Computed values

Formula, Space group, System, Functional, Real part of the refractive index at 805 nm including spin-orbit effects (provided the direct gap exceeds the photon energy), "Refractive-index anisotropy Δn at 805 nm (when below the direct energy gap, including spin-orbit effects)"
Cs2KBiBr6, I4/m, "gap: HSE06, wavelength: 805, thickness: 500", "PBE with spin-orbit coupling, by independent particles and with the shift to HSE06's gap, at 805 nm", 1.97, 0.009